DFT results

[PBE] Cs6TeSF2 [Fm-3m, #225]: ΔEf = -1.6 eV atom⁻¹
[PBEsol] Mg2Ga3AlO8 [R-3m, #166]: ΔEf = -2.5 eV atom⁻¹
[PBE0@PBE] SrPbCl4, (11-20)-oriented film, thickness ≈ 8 Å, indexed as {110} in the underlying cubic cell: calculated bandgap energy = 5.5 eV
[HSE06] Na2LiGaAs2 [Cmce, #64], Sn_{As} (site 1 of 2), 1 out of 8 (remark: doubtful: a missing or small moment may come from starting with too little spin, or none): calculated widest gap in the density of states around EF = 0.818 eV, calculated ε(lowest unoccupied) − ε(highest occupied) = 0.000 eV, net spin magnetization integrated over the cell = 0.000 μB, largest on-site spin moment = 0.000 μB
[PBE] ZrTiO4 (zirconium titanate) [P2_1, #4], (100) slab, 9.9 Å thick: surface formation energy = 1.1 J/m²
[SevenNet-0 (machine-learned potential)] CdZn3O4 [Cm]: lowest zone-center optical phonon frequency (negative if imaginary) = 67.31 cm^-1
[MACE-MPA-0 (machine-learned potential)] ZrTiGe2Si2 [C2]: volume per atom = 16 Å³ per atom
[PBEsol] Ti (titanium), (0001)-oriented film, thickness ~12 Å, Nb replacing the outermost Ti atoms: calculated bandgap energy = 0.0 eV
[PBE] BaCP2 [R-3m], (10-10) surface, 6.0 Å film: VBM depth below vacuum = 3.3 eV
[LDA] In2AlP3 [I-4m2, #119], (100) slab, 8.1 Å thick: VBM depth below vacuum = 5.5 eV
[rVV10] α-germanium(II) selenide, two-dimensional crystal, 1 ML: cleavage energy Ecl = 0.5 J/m²
[PET-OMat-S (machine-learned potential)] Sc2Ge2Te5 [P-3m1, #164], I_{Te} (next to 3 Sc), 1 out of 20 (remark: doubtful: it includes the strain energy of another functional's geometry): substitution energy E_sub = -0.3 eV
[revPBE+D3(BJ)] Ga2AlAsN2 [Pm, #6] (remark: doubtful: it includes the strain energy of another functional's geometry): Ga2AlN3–Ga2AlAs3 mixing energy (Pm endmembers as reference) = 316.1 meV atom⁻¹
[PBEsol] Ta2As3P [Cm, #8], (010) slab, 5.0 Å thick: mean nearest-neighbor separation = 2.493 Å, z_max − z_min of the slab's atomic positions = 3.743 Å, separation of the closest pair of atoms = 2.287 Å
[PBE] Cu2InAl3 [Fmm2, #42], (110) slab, 4.3 Å thick: WF = 4.2 eV
[PBE+D3(BJ)] Si2CGe [P-4m2, #115], (100) slab, 8.7 Å thick: near-Fermi-level density of states (DOS, window half-width ≈ 0.2 eV) = 0.199 states/eV per atom